Simulation summary

AlGaN2 (P3m1), 2 + 2 superlattice | PBEsol | volume: 11 Å³ per atom
IrCoLiSi (F-43m, No. 216), 1/1 superlattice | HSE06 | transverse speed of sound in a polycrystal: 3.539 km/s | elastic Debye temperature: 526.6 K
VNbKCsN4 (F-43m, No. 216), 1/1 superlattice | SevenNet-0 (machine-learned potential) | formation energy: -0.8 eV per atom
MoSe2F (R-3m, No. 166) | BLYP | theoretical band gap: 0.0 eV
Ti2MoRu4Ag (P4/mmm) | MS-PBEl | density of states within about 0.4 eV of the Fermi level: 0.636 states/eV per atom
chalcopyrite copper gallium telluride (I-42d, No. 122) | HSE06 | electron effective mass: 0.10 electron masses
NiCoZr2Ge2 (P2_1/c, No. 14), 2/2 superlattice | HSE06 | theoretical band gap: 0.0 eV
InTi2Hf2 (Pmmm, No. 47), 1/1 superlattice | r2SCAN | formation energy: -0.1 eV per atom
SrMgNiPdSi2 (P2/c), 2 + 2 superlattice | SevenNet-0 (machine-learned potential) | formation energy: -0.6 eV per atom
NiAgIn4 (P4/mbm), 2 + 2 superlattice | SevenNet-0 (machine-learned potential) | formation energy: -0.1 eV per atom
Ir5Ta (C2/m, No. 12) | r2SCAN | volume: 15 Å³ per atom
Cr8NbTaHf2 (P-4m2, No. 115), 1/1 superlattice | MACE-MPA-0 (machine-learned potential) | formation energy: -0.1 eV per atom
Mg4Hg2S2Te3Se (Cm, No. 8) | GLLB-SC | electron effective mass: 0.13 electron masses
Sc2Te3 (scandium(III) telluride) (I4_1md, No. 109) | SevenNet-0 (machine-learned potential) | elastic constant C44: 5.63 GPa | highest zone-centre vibration of the computed cell: 268.2 cm⁻¹ | Poisson's ratio (Hill average): 0.315 | longitudinal speed of sound in a polycrystal: 2.158 km/s | transverse speed of sound in a polycrystal: 1.122 km/s | elastic Debye temperature: 105.0 K
CrSCl (chromium sulfide chloride), 2D slab, parallel bilayer, Cl-on-Cr stacking | HSE06 (remark: doubtful) | electron affinity: 5.5 eV
ZnAuPt2Sr2Ba2 (P-6m2, No. 187), 2/2 superlattice | r2SCAN | volume: 37 Å³ per atom
TaOF2 (P4/mmm, No. 123) | r2SCAN | refractive index at 589 nm: 0.107 | refractive index at 193 nm: 1.268 | extinction coefficient at 193 nm: 0.657
In2PdNiPt2Y2 (P3m1, No. 156), 2/2 superlattice | r2SCAN | formation energy: -0.9 eV per atom
zinc-blende silicon carbide | GLLB-SC | hole mass (harmonic mean over directions): 0.509 m_e; vs experiment: hole mass 0.45 m_e (3C)
CuCNSe (P6_3mc, No. 186) | MACE-MPA-0 (machine-learned potential) | volume: 20 Å³ per atom
Sr4CaCdN2Bi2 (P4/mmm, No. 123), 2/2 superlattice | r2SCAN | formation energy: -0.9 eV per atom
Ga2Pt4VZr (P-3m1, No. 164), 2/2 superlattice | LDA | density of states within about 0.4 eV of the Fermi level: 0.563 states/eV per atom
V2B3 (Cmcm) | vdW-DF2 | density of states within about 0.4 eV of the Fermi level: 0.405 states/eV per atom
SnAg5 (Cmmm, No. 65) | LAK | reflectance at 589 nm: 74.45 % | refractive index at 589 nm: 1.483 | extinction coefficient at 589 nm: 4.130 | refractive index at 193 nm: 0.860 | extinction coefficient at 193 nm: 1.361